First-principles data

formula; space group; functional; remark; formation energy from the elements [eV atom⁻¹]
rutile TaO2; P42/mnm; r²SCAN; doubtful: it includes the strain energy of another functional's geometry; -2.83
hexagonal La1 Pt1 Sn1; P6̄2m, #189; PBEsol; -; -1.10
monoclinic Ge1 O8 Si2 Sn1; P2/m, #10; PBE; -; -1.99
hexagonal As1 In2 P2 Sc1; P6̄m2, #187; PBE+D3(BJ); -; -0.20